First-principles data

single gas-phase pair of neutral Cs and Tl atoms, lowest electronic state identified by scalar-relativistic r²SCAN → energy of the next electron configuration found above the lowest (1.1 Å apart) 0.97 eV, energy of the next electron configuration found above the lowest (1.8 Å apart) 0.98 eV, energy of the next electron configuration found above the lowest (2 Å apart) 0.94 eV, energy of the next electron configuration found above the lowest (2.2 Å apart) 0.91 eV, energy of the next electron configuration found above the lowest (2.4 Å apart) 0.88 eV, energy of the next electron configuration found above the lowest (2.6 Å apart) 0.85 eV
TiN (100), bare, reaction Mo(MeCp)(CO)2(NO) → Mo(MeCp)(CO)2(NO)* (between the inhibitors; Mo(MeCp)(CO)2(NO) = dicarbonyl(methylcyclopentadienyl)(nitrosyl)molybdenum) at a full inhibitor layer of bis(dimethylamino)dimethylsilane (bound by SiMe2(NMe2)2 → SiC4H12N* + C2H6N*; 1.1 per nm²), 1.78 nm² surface unit cell by rev-vdW-DF2//r²SCAN+rVV10 (remark: not checked against measurements; its electronic state is in doubt; the top may be a constrained point on the way into the layer) → transition-state energy (relative to the separated reactants) -0.02 eV, activation barrier (from the adsorbed state) 0.95 eV
PF3⁻ formation via the gas-phase ion-pair process Pt(PF3) + e → PF3⁻ + Pt⁺ + e by ωB97M-V//ωB97X-D3(BJ) (remark: not checked against measurements; unsure, as CCSD(T) disagrees; includes a large, rough spin-orbit shift) → thermochemical threshold energy at 0 K 11.65 eV
[SnF2(OH)2]2− in water, seesaw-shaped, spin multiplicity 1 by B3LYP-D4/C-PCM with 12 explicit outer waters → mean bond length from Sn to F 2.364 Å, mean bond length from Sn to hydroxide 2.127 Å, number of hydrogen bonds donated to the outer waters 2, number of hydrogen bonds accepted from the outer waters 7
Ge (germanium) (Fd-3m), tensile axis [111], superimposed isotropic tension held at 2 GPa, remaining stresses relaxed, with the hydrostatically expanded crystal as the stress and strain reference by DFT (r2SCAN) → distance between the Ge-Ge neighbours that the load stretches most (at 0% tensile strain) 2.485 Å, distance between the Ge-Ge neighbours that the load stretches most (at 1% tensile strain) 2.502 Å, distance between the Ge-Ge neighbours that the load stretches most (at 2.5% tensile strain) 2.528 Å, distance between the Ge-Ge neighbours that the load stretches most (at 5% tensile strain) 2.577 Å, distance between the Ge-Ge neighbours that the load stretches most (at 7.5% tensile strain) 2.632 Å, distance between the Ge-Ge neighbours that the load stretches most (at 10% tensile strain) 2.689 Å
gas-phase dissociative ionization e⁻ + GaCl2(NMe2) → GaCl2⁺ + NMe2 + 2 e⁻ by PBE0-D3(BJ)//ωB97X-D3(BJ) (remark: not checked against measurements) → thermochemical threshold energy at 0 K 11.18 eV
gaseous Zr(NMe2)3(SH) by PBE0-D3(BJ) → dipole moment 3.22 D, HOMO energy -6.22 eV, calculated HOMO-LUMO gap 5.81 eV, zero-point energy 663.2 kJ/mol, standard entropy at 298 K 581 J/(mol K), harmonic wavenumber of the strongest infrared band 2977 cm-1
CaPdAl (Pbcm), r2SCAN-optimized geometry with lattice parameters c < a < b by hybrid DFT (HSE06) → ballistic conductance per area (across the (001) plane) 0.357 ×10¹⁵ S/m², ballistic conductance per area (across the (100) plane) 0.212 ×10¹⁵ S/m², ballistic conductance per area (across the (010) plane) 0.442 ×10¹⁵ S/m², ballistic conductance per area (across the (110) plane) 0.333 ×10¹⁵ S/m², ballistic conductance per area (across the (101) plane) 0.297 ×10¹⁵ S/m², ballistic conductance per area (across the (011) plane) 0.382 ×10¹⁵ S/m²